Calculated properties

| compound | symmetry | case | functional | result |
|---|---|---|---|---|
| GaPtRuMn | F4̄3m | - | PET-OMat-S (machine-learned potential) | shear modulus (Hill average) 78.99 GPa; Young's modulus (Hill average) 207.5 GPa; elastic constant C11 252.3 GPa; elastic constant C12 152.0 GPa; elastic constant C44 107.0 GPa; Poisson's ratio (Hill average) 0.314 |
| vacancy-ordered double perovskite PdCs₂I₆ | - | -2% [110] uniaxial strain | MACE-MPA-0 (machine-learned potential) | volume 44.3 Å³/atom |